Computed values

Formula	Space group	Method	Result
tetragonal Y2Pd2Pt4P	I4/mmm	r²SCAN	Drude plasma energy ħΩ_p 4.49 eV; RMS Fermi velocity 5.83 ×10⁵ m/s; figure of merit ρ0λ 15.2 ×10⁻¹⁶ Ω m²; smallest intraband plasma frequency 2.81 eV; largest principal value of ωp 5.13 eV; ρλ product along the best axis 11.5 ×10⁻¹⁶ Ω m²
tetragonal V3Cr4Mn	P4/mmm	r²SCAN	V 3d PDOS at EF (states/eV/V atom) 0.83; Cr 3d PDOS at EF (states/eV/Cr atom) 0.42; Mn 3d PDOS at EF (states/eV/Mn atom) 0.14
cubic YMgAuZn	F-43m	r²SCAN	Y 4d PDOS per atom integrated over occupied states 2.9; centre of gravity of the occupied Y 4d states with respect to the Fermi energy -2.10 eV; Au 5d PDOS per atom integrated over occupied states 9.6; centre of gravity of the occupied Au 5d states with respect to the Fermi energy -4.86 eV; Zn 3d PDOS per atom integrated over occupied states 10; centre of gravity of the occupied Zn 3d states with respect to the Fermi energy -7.37 eV
InCr2F6	C2	r2SCAN+U	average Bader charge of In 0.99 e; average Bader charge of Cr 1.82 e; average Bader charge of F -0.77 e
Ba2CmIrO6	Fm-3m	r²SCAN	volume per atom 15.1 A^3/atom
In7GeIrO8	F-43m	r²SCAN	electron effective mass m* 0.14 m_0
orthorhombic Mg8RuPt2	Immm	r²SCAN	Ru 4d PDOS at EF (states/eV/Ru atom) 0.85; Pt 5d PDOS at EF (states/eV/Pt atom) 0.14
orthorhombic Ba2Ag3Te4	Cmce	r2SCAN+rVV10	Ag 4d PDOS per atom integrated over occupied states 9.9; centre of gravity of the occupied Ag 4d states with respect to the Fermi energy -4.56 eV; Ba 5p PDOS per atom integrated over occupied states 6.0; centre of gravity of the occupied Ba 5p states with respect to the Fermi energy -13.85 eV; Te 5s PDOS per atom integrated over occupied states 1.9; centre of gravity of the occupied Te 5s states with respect to the Fermi energy -11.26 eV
monoclinic Ba4RhAsI2	P2/m	r2SCAN+rVV10	hull distance 0.0 meV per atom; crystal binding energy relative to isolated atoms 3.94 eV per atom; ρ 5.21 g/cc; formation energy per atom including spin-orbit coupling -1.349 eV per atom
monoclinic C6H8N2	P21/c	r2SCAN+rVV10	mean C Bader volume 9.3 Å^3; mean H Bader volume 6.5 Å^3; mean N Bader volume 15.7 Å^3
tetragonal Sr2Pt3Sn4Ge	P-4m2	r²SCAN	abs. cross section per particle volume (small sphere in water, 400–700 nm) 22 μm²/μm³; abs. cross section per particle volume (small sphere in water, 700–1350 nm) 4.9 μm²/μm³
cubic NbMnSb	F-43m	r²SCAN	D(EF) with spin-orbit interaction 0.34 per eV per atom
tetragonal Ba8Au5F	I-4	r²SCAN	dNN(Ba–F) 2.79 Å; dNN(Ba–Au) 3.15 Å
orthorhombic Ba2Np2O7	Imma	r2SCAN shifted to the HSE06 gap	long-wavelength limit of the optical refractive index n∞ 2.06; optical dielectric constant 4.23; refractive index at 589 nm 2.14; long-wavelength refractive-index anisotropy 0.023; birefringence at a wavelength of 589 nm 0.041; direct absorption onset at α = 1 μm⁻¹ 2.77 eV
orthorhombic Sc6Ni2Ag	Immm	r²SCAN	Drude plasma energy ħΩ_p 1.54 eV; RMS Fermi velocity 1.33 ×10⁵ m/s; figure of merit ρ0λ 30.2 ×10⁻¹⁶ Ω m²; smallest intraband plasma frequency 1.31 eV; largest principal value of ωp 1.90 eV; ρλ product along the best axis 20.4 ×10⁻¹⁶ Ω m²
orthorhombic indium titanate	Cmcm	r²SCAN	bulk modulus B 169 GPa